Computed values

optB86b-vdW on r²SCAN geometries run on Al3Sc (space group Pm-3m), Cu migration by the vacancy mechanism, on Al's site, paired with a vacancy of Al (remark: the same calculation in r2SCAN missed its lab check) finished: activation energy of diffusion at a fixed vacancy concentration = 1.13 eV
r²SCAN run on diamond cubic Si (space group Fd-3m), As on Si's site next to Sn on Si's site, charge +1 (remark: such values missed their lab check; one k-point can split like atoms by about 0.3 eV; the frozen core may make Si's shifts 10 to 20% too large) finished: initial-state Si 2p BE shift vs. the perfect crystal (avg. of 3 atoms, 3.0 Å from defect center) = 0.80 eV, initial-state Si 2p BE shift vs. the perfect crystal (avg. of 3 atoms, 3.2 Å from defect center) = 0.23 eV, initial-state Si 2p BE shift vs. the perfect crystal (avg. of 5 atoms, 4.0 Å from defect center) = 0.34 eV, initial-state Si 2p BE shift vs. the perfect crystal (avg. of 6 atoms, 4.9 Å from defect center) = 0.26 eV
PBEsol run on D022 Al3Hf, r2SCAN-optimized geometry finished: average Fermi velocity = 7.22 ×10⁵ m/s
r²SCAN + harmonic transition-state theory run on Si3≡Si• dangling bond near the Al2O3/Si(001) interface, 0.5 Å into the Si from interface 2, the lower (001) face of Si against Al2O3, total charge +1, reaction: Si-H + H on an anion → bare Si + H2 (remark: one path at one site in one model; only H's modes are counted, with one too many at the saddle; no tunnelling; the same calculation in HSE06 missed its lab check) finished: hydrogen-to-deuterium isotope effect on the forward reaction rate at 125 °C = 2.6, hydrogen-to-deuterium isotope effect on the forward reaction rate at 400 °C = 1.6, KIE (k_H/k_D) of the reverse reaction at 125 °C = 1.4, KIE (k_H/k_D) of the reverse reaction at 400 °C = 1.3
PBEsol on r²SCAN geometries run on NiSi (nickel monosilicide) (space group Pnma, No. 62), solute In atoms, Δμ_i ≤ 0 and vacancy E_f ≥ 0 as the only bounds on the rich limits, no limits from other compounds (remark: not checked against measurements) finished: activation energy for interstitial diffusion at equilibrium under Ni-rich conditions, referenced to the most stable site = 5.21 eV, activation energy for interstitial diffusion at equilibrium under Si-rich conditions, referenced to the most stable site = 4.03 eV
r²SCAN run on NiHg4 (space group Im-3m, No. 229) finished: a-axis length = 6.077 Å [experiment: a = 6.016 Å (bcc)]
r²SCAN on HSE06 geometries run on Si2N2O (space group Cmc21), Al on Si's site, charge 0, spin 1/2, about C1 symmetry, nucleus: N with 2 Si at 1.76 Å and 1 Al at 1.93 Å, with the most spin finished: ¹⁴N nuclear quadrupole coupling constant = 3.73 MHz, Voronoi spin population of the atom = 0.663 electrons
LAK + Boltzmann transport with a constant mean free path run on LuCoGa5 (space group P4/mmm, No. 123), r2SCAN-optimized geometry (remark: the same calculation in r2SCAN missed its lab check; the mean Hall coefficient's sign depends on the scattering that is assumed) finished: apparent carrier concentration from the magnitude of the mean Hall coefficient at 295 K = 6.30 ×10²² cm⁻³, Hall mobility per nm of mean free path at 295 K = 0.577 cm2/V·s
HISS run on H at an interstitial site in amorphous In-Ga-Zn oxide (In:Ga:Zn = 4:2:3 at. ratio) (remark: a learned potential made the glass; not checked against measurements) finished: standard deviation across sites of the minimum activation energy for a single proton jump to another O, in the +1 charge state = 0.29 eV
r²SCAN-D4//ωB97X-D3(BJ) run on post-reaction complex of the ligand exchange InF3 + BH3 → InHF2 + BH2F in the gas phase, singlet state (remark: not checked against measurements) finished: enthalpy relative to the separated reactants at 298 K = -241.7 kJ mol⁻¹
scalar-relativistic Hartree-Fock run on pair of neutral Cr and Br atoms in vacuum, collision: head-on, energy: CM frame, electronic state: lowest found (remark: not checked against measurements) finished: closest-approach distance at 1000 eV = 0.556 Å, closest-approach distance at 3000 eV = 0.3874 Å
HSE06 on r²SCAN geometries (VASP) run on Ge (space group P63/mmc), Bi on Ge's site at the I3 (T2) stacking fault on (0001), charge +1, relative to its site in the bulk (remark: not checked against measurements) finished: segregation energy in a hexagonally stacked layer 1.2 Å from the fault centre = -0.003 eV, segregation energy in a cubic-stacked layer 2.1 Å from the fault centre = 0.045 eV
LAK on r²SCAN geometries run on amorphous In-Ga-Zn-O (In:Ga:Zn = 1:1:4), O atom (bonded to 2 Ga and 1 Zn; 3.18 Å from the defect) at an O vacancy holding two H (charge 0; as two H on metals; the missing O was bonded to 1 In and 3 Zn; nearest metals Zn at 1.9 Å, Zn at 2.1 Å, Zn at 2.3 Å, In at 2.6 Å and Zn at 3.1 Å) (remark: such values missed their lab check; a learned potential made the glass) finished: ¹⁷O C_Q = 5.37 MHz
LAK + Landauer transport run on heterophase boundary joining fcc Al(111) to C11b-structured WSi2(110), stack order bottom → top, 7:3 coincidence-lattice match, strained by at most 2.6%, twist angle 19° between consecutive crystals' close-packed rows (remark: the same calculation in r2SCAN missed its lab check on sharp joins of pure metals; an idealized interface; sensitive to the cell, as the crystal has few channels) finished: specific resistance (resistance × area) = 7.06 fΩ m², mean electron reflectivity seen from the lower Al = 93.2 %, average electron reflection probability on incidence from the upper WSi2 = 32.1 %, Landauer G/A = 0.08873 ×10¹⁵ S/m²
transition-state theory on r²SCAN+rVV10 run on amorphous SiO2 with 4.1 OH per nm², reaction [C2H3O2]* + Mo(PhEt)2 → [C2H3O2]Mo(PhEt)* + PhEt (Mo(PhEt)2 = bis(ethylbenzene)molybdenum) at a full inhibitor layer of acetic acid (bound by AcOH + OH* → C2H3O2* + H2O; 3.4 per nm²), less one molecule per cell,, 1.45 nm² cell, gas at 10 Pa (remark: not checked against measurements; a structure isn't fully relaxed; from a constrained structure, not a true saddle; one patch of a glass that a learned potential made; the constraint may raise the top; the products lie above the transition state; the slab has a lower form; with estimated vibrations) finished: E_a(from adsorbed state, 250 °C) in the Arrhenius rate law = 1.65 eV, log10 of the prefactor of the reaction from the adsorbed state in s⁻¹ at 250 °C = 12.7, lg(k/s⁻¹) for the reaction starting from the adsorbed state, 250 °C = -3.2
HSE06 run on orthorhombic Pca2_1 HfO2:Y (6.25% of cation sites) with compensating vacancies on 1.56% and additional uncompensated vacancies on 3.12% of the O sites, zero pressure, one Hf30Y2O61 SQS (remark: not checked against measurements; an electronic state is unsure) finished: a-axis lattice parameter = 5.251 Å, cell length b = 5.052 Å, c = 5.076 Å
r²SCAN+rVV10 run on wurtzite-type AlN with scandium substituted on 20.8% of the cation sites, zero pressure, one Al38Sc10N48 SQS finished: effective coordination number of Al = 4.0, mean bond length at Al sites = 1.900 Å, effective coordination number of Sc = 4.0, mean bond length at Sc sites = 2.068 Å, effective coordination number of N = 3.8, mean bond length at N sites = 1.922 Å
harmonic transition-state theory on rev-vdW-DF2 run on AlF(ads) → Al(ads) + F(ads) on Al3Ti(110) (Al termination) (remark: this method missed its lab check on barriers) finished: log10 of the forward rate coefficient in s⁻¹ at 200 °C = 5.0, log10 of the forward rate coefficient in s⁻¹ at 300 °C = 6.3, log10 of the forward rate coefficient in s⁻¹ at 400 °C = 7.2, log10 of the reverse rate constant in s⁻¹ at 300 °C, per site at unit coverages = 9.6, log10 γ at 300 °C, γ = reaction probability per gas-surface collision = 0.0
LAK on r²SCAN geometries run on amorphous In-Ga-Zn-O (In:Ga:Zn = 2:1:1), O atom (of a hydroxyl; neighbours Ga at 2.12 Å (which has 6 O), In at 2.18 Å (6 O), In at 2.33 Å (6 O); H at 0.978 Å; 0.98 Å from the defect) at interstitial H (charge +1; as a hydroxyl; nearest metals In at 2.6 Å, In at 2.8 Å, Ga at 2.8 Å, In at 2.9 Å and Ga at 3.1 Å) (remark: such values missed their lab check; a learned potential made the glass) finished: ¹⁷O C_Q = -5.69 MHz, quadrupolar asymmetry = 0.45
HSE06 run on InGaZnO4 (IGZO) (space group P2/m, No. 10), S atom occupying an O lattice site (SO), Ga and Zn ordered in rows, charge +3, spin 1/2, on the O site with 3 In and 1 Zn at a mean 2.12 Å, about C1 symmetry, nucleus: S with 1 O at 1.63 Å, 1 Zn at 2.37 Å and 1 In at 2.49 Å, part of the defect and with the most spin (remark: this charge is never the stable one) finished: e²Qq/h of ³³S = 44.9 MHz, η_EFG = 0.83, Voronoi spin population of the atom = 0.485 electrons, integrated s spin density inside the atomic PAW sphere = 0.022 electrons, spin-up minus spin-down p occupation in the atom's PAW sphere = 0.314 electrons, d-orbital spin population in the atom's PAW sphere = 0.007 electrons
rev-vdW-DF2 run on CCHCHCCCHCC* dissociation into CCHCHCCCHC* and C* on Ir(211) (remark: not checked against measurements) finished: energy change of the surface reaction, each species adsorbed on its own = -0.10 eV
rev-vdW-DF2 run on atomic F coadsorbed with a pre-existing Si adlayer (7.3 atoms nm⁻²) on Si-terminated tetragonal MoSi2(112), slab cell with a surface area of 1.24 nm² (remark: this method missed its lab check on clean surfaces; the surface itself rearranges; the layer rearranges into a lower form than its reference; the search may have missed a lower arrangement of the layer) finished: adsorption energy, with more negative values meaning stronger binding = -5.40 eV, ΔE_ads relative to the clean surface (positive = weaker adsorption) = 0.21 eV
rev-vdW-DF2 with HSE06 band edges run on alpha-Ga2O3 (space group R-3c), Hf on Ga's site, with the pure elements as reservoirs (remark: not checked against measurements) finished: formation energy ΔE_f with the Fermi level at the center of the bandgap = -4.49 eV, most stable charge state with the Fermi level at midgap = 1 e
HSE06-D3(BJ)//r²SCAN+rVV10 run on NiCl2(10-14), reaction Ni(OCH3)* + Cl* → Ni vacancy + NiCl(OCH3)(g) at a top Ni atom (originally bonded to 5 Cl), 1.44 nm² cell (remark: not checked against measurements) finished: ΔE_des of the etch product = 3.55 eV
ωB97M-V//ωB97X-D3(BJ) run on gaseous TaCl4(O2CH), name: tetrachloro(formato)tantalum finished: proportion of Ta 5d character in the extra electron's orbital in the optimised anion structure = 69 %, proportion of Cl 3p character in the extra electron's orbital in the optimised anion structure = 20 %, proportion of C 2p character in the extra electron's orbital in the optimised anion structure = 5 %, portion of the geometry-optimised anion's extra-electron orbital falling outside the shells occupied in the free atoms = 6 %, RMS radius of the excess-electron orbital in the relaxed anion = 1.7 Å
a collision-limit estimate on ωB97M-V//PBE0-D3(BJ) run on gas-phase reaction Ta(CF3)Cl4 → TaCl4 + CF3 (remark: not checked against measurements) finished: log10(k∞,max/s⁻¹) at 200 °C = -2.7, log10(k∞,max/s⁻¹) at 300 °C = 1.1, log10(k∞,max/s⁻¹) at 400 °C = 3.7
r²SCAN+rVV10//rev-vdW-DF2 run on elementary step CH3C(CH2)CH2* + * → CH3C(CH)CH2* + H* on Mo(321) (remark: the same calculation in rev-vdW-DF2 missed its lab check) finished: activation barrier relative to the adsorbed reactant = 0.89 eV
r²SCAN-D4//ωB97X-D3(BJ) run on gas-phase dissociative ionization e⁻ + Hnacnac → CH3NHC(CH2)CHC(CH3)NCH3 + H⁺ + 2 e⁻, parent molecule: N,N'-dimethyl-2,4-pentanediimine (enamine) finished: 0 K thermochemical limit for the reaction = 17.12 eV
r²SCAN ΔSCF on r²SCAN+rVV10 geometries run on hydroxylated monoclinic HfO2(-111), with 2.3 terminal OH and 2.3 bridging OH per nm², Hf atom (in C6H15HfN2; bonded to 2 N and C, and to 2 O of the surface) of the adsorbed product of the step O-Hf(NEtMe)3* → O-Hf(NEtMe)(NMeCHMe)* + HNEtMe (earlier: Hf(NEtMe)4 binds at O-H and loses NEtMe as HNEtMe), coverage 0.76 per nm² (remark: not checked against measurements; the product may have lower forms; less sure for a transition metal in a compound) finished: Hf 4f7/2 binding energy shift relative to Hf bonded to 4 N in gas-phase Hf(NEtMe)4 = 0.30 eV, initial-state part of the Hf 4f7/2 shift (relative to Hf bonded to 4 N in gaseous Hf(NEtMe)4) = 1.17 eV, final-state (screening) part of the Hf 4f7/2 shift (relative to Hf bonded to 4 N in gaseous Hf(NEtMe)4) = -0.87 eV
ωB97X-D3(BJ) run on gaseous MoCp(allyl)(CO)⁻, doublet, anion of: (allyl)(carbonyl)(cyclopentadienyl)molybdenum finished: minimum Mo–C distance between central atom and ligand = 1.907 Å, longest center-to-ligand Mo–C distance = 2.399 Å, ∠(C–Mo–Cp_cent) = 124 °, C-Mo-allyl angle = 94 degrees, Cp-Mo-allyl angle = 142 degrees
RPBE//rev-vdW-DF2 run on elementary step RhHF5* + H* → RhF5* + H2* on Rh(111) (remark: only an estimate, as no saddle converged) finished: activation energy relative to the separately adsorbed reactants = 0.58 eV
CCSD(T)//PBE0-D3(BJ) run on gas-phase reaction CoCp(C2H4)2 → CoCp(C2H4) + C2H4 (remark: a large T1 diagnostic) finished: ΔH_diss(298 K) of the bond = 118.6 kJ mol⁻¹